DFT results

BeGeN2 (space group I-42d), +2.4% biaxial strain in the (001) plane | PET-OMat-S (machine-learned potential) | cell volume per atom 9.7 A^3/atom